A surface W atom (bonded to 10 W, and to O and C of the adsorbate; 0.1 Å above the adsorbate-free surface's top heavy atom; one of 3 alike) beside intact adsorbed W(CO)6 on clean W(110) (surface concentration Γ = 0.88 nm⁻²) was studied in RPBE ΔSCF on r²SCAN+rVV10 geometries (remark: its lab check passed, but had no case like this; partly dissociated, with a bond stretched by over 18%; at best metastable, as a reacted form is lower), where its W 4f7/2 core-level binding energy relative to EF (calibrated against one experimental peak) equals 31.49 eV and its W 4f7/2 binding energy shift relative to the substrate peak equals 0.10 eV.